1. BaAl$_2$SiTe$_6$ in P1, triclinic: HSEsol calculated VBM–CBM gap 2.18 eV
2. LiZrCo$_4$ in F-43m, cubic: PBE formation enthalpy -0.16 eV per atom
3. LiB$_3$O$_5$ in C2, monoclinic: r2SCAN optical dielectric constant calculated with r2SCAN 2.87
4. AgIn$_3$Sb$_2$Te$_2$ in Cm, monoclinic: r2SCAN+rVV10 atomic volume 34.2 A^3/atom
5. PaCI in R-3m, rhombohedral: HSE06 calculated minimum vertical gap between the valence and conduction bands 1.32 eV
6. La2SeS2 in P-3m1, compare: structure: PBE volume per atom (PBE) 28.22 A^3/atom, ΔE$_f$ (PBE) -2.150 eV per atom
7. LuOCl in Pmmn, orthorhombic: HSE06 atomic volume 23.1 A^3/atom
8. BiI3 in R-3: PBE theoretical density 4.72 g/cc, energy relative to competing phases -173 meV per atom, atomisation energy per atom 2.10 eV per atom; vs experiment: BiI3 (hexagonal, R-3): density = 5.778 g/cm³ (288 K)
9. EuNbO$_4$ in C2/c, monoclinic: HSE06 site magnetic moment (max.) 5.91 μB, saturation magnetization 0.92 T, energy by which FM order is favored over the best competing order 0.0 meV per magnetic atom
10. IrZn in R-3m, rhombohedral: r2SCAN formation enthalpy -0.08 eV per atom
11. Tm$_2$Te$_4$O$_{11}$ in C2/c, monoclinic: r2SCAN+rVV10 bulk modulus B$_0$ 76 GPa
12. FeGa$_3$O$_6$ in Cm, monoclinic: r2SCAN formation enthalpy -1.90 eV per atom
13. La$_3$PtAu$_2$As$_3$ in P3m1, trigonal: r2SCAN theoretical density 8.66 g/cc, energy relative to competing phases 274 meV per atom, atomisation energy per atom 4.70 eV per atom, DOS at E$_F$ 0.07 per eV per atom
14. CuB6S3 in No. 148: PBE theoretical density 3.06 g/cc, energy relative to competing phases 104 meV per atom, atomisation energy per atom 5.16 eV per atom
15. Sc$_2$FeB$_2$ in P4/nmm, tetragonal: r2SCAN (remark: the magnetic order is undecided) magnetization M 0.21 μB/atom
16. hexagonal Bi2Ge2Te5 in P-3m1: HSE06 calculated VBM–CBM gap 0.00 eV